compound & space group & system & theory & average volume per atom [Å³/atom] \\
\hline
In$_3$NAs$_2$ & P3m1, trigonal & -1% equibiaxial strain in (10$\bar{1}$0) & MS0 & 24 \\
HfSn$_2$S$_4$Se$_2$ & P$\bar{3}$m1, trigonal & - & rev-vdW-DF2 & 24 \\
NiAgIn$_4$ & P4/mmm, tetragonal & - & HSE12s+SOC & 22 \\
Ru3CuAl2 & P4/mmm & - & MACE-MPA-0 (machine-learned potential) & 13 \\